First-principles data

formula & symmetry & case & method & remark & calculated band gap [eV] \\
\hline
yttrium iridium oxide YIr2O6 & P-31m & (11-20) facet, 7.8 Å thick film & HSE & not the ground state; doubtful: the cells may differ in a second way, such as a distortion that only some of them made, so their differences needn't come from the stated change & 0.00 \\
palladium indium germanide Pd5In2Ge & Pbam & (100) facet, 8.4 Å thick film & HSE & - & 0.00 \\
LiSnBr3 & P21/m & (010) surface, 4.3 Å film & GGA-PBEsol & - & 3.22 \\
NaLiScSbS4 & P2/m & - & HSE & - & 2.12 \\
RhNi3 intermetallic & I4/mmm & - & PBEsol+DMFT & - & 0.00 \\
dihafnium nitride(001) slab & Pnnm & 8.0 Å thick film & LDA+SOC & - & 0.00 \\
Ag2S3 & Fdd2 & - & HSE & - & 1.96 \\
strontium aluminum germanide Sr3Al2Ge2 & Immm & (010) facet, 12.0 Å thick film & HISS & - & 0.00 \\